Computed values

HSE06//r2SCAN+rVV10 predicts that the reaction OH(surface) + 1/2 F2(g) → F(surface) + 1/2 O2(g) + 1/2 H2(g) on OH-terminated MgO(111) (initial bridging hydroxyl density 13.1 nm⁻²) with 9.8 OH/nm² exchanged for F (0.92 nm² supercell) (remark: not checked against measurements) has an average reaction energy from zero to this coverage of -1.08 eV.
HSE06//r2SCAN+rVV10 gives the reaction H(surface) + HCl(g) → Cl(surface) + H2(g) on 4H-SiC(0001), with one H on each top Si atom, after replacing 12.2 H per nm² by Cl (0.98 nm² cell) (remark: r2SCAN+rVV10 missed its lab check on metals; a rebuilt layer, which a real surface needn't reach; on the hexagonally stacked one of this polytype's two terraces) an average reaction energy from zero to this coverage of -0.21 eV and an average reaction energy from 9.2 per nm² to this coverage of 0.38 eV.
RPBE//r2SCAN+rVV10 gives the reaction HBr(g) → Br(surface) + 1/2 H2(g) on Br-adsorbed Ir(100) (θ = 10.2 Br/nm², initially adsorbate-free surface) (1.18 nm² supercell) (remark: r2SCAN+rVV10 missed its lab check) an average reaction energy from zero to this coverage of -0.34 eV.
r2SCAN+rVV10 predicts that the reaction O(surface) + H2S(g) → S(surface) + H2O(g) on rearranged form of bare monoclinic ZrO2(001), after replacing 8.4 O per nm² by S (1.07 nm² supercell) (remark: not checked against measurements; a rebuilt layer, which a real surface needn't reach) has an average reaction energy from zero to this coverage of 0.18 eV and an average reaction energy from 5.6 per nm² to this coverage of 0.72 eV.